Calculated properties

α-cristobalite SiO2(101) surface with 4.9 single silanol groups per nm², band of the Si-O stretch of O bonded to Hf and Si (mixed with the Hf-O stretch of O bonded to Hf and Si; one mode per cell) at the reacting site before the step Hf-O-H* + TiCl4 → Hf-O-TiCl3* + HCl (earlier: HfCl4 binds at O-H and loses Cl as HCl, then H2O replaces the grafted group's Cl with OH, releasing HCl (three times)), 1.6 nm² supercell; r²SCAN+rVV10 (remark: not checked against measurements); infrared intensity (per cell, field normal to the surface): 470 km/mol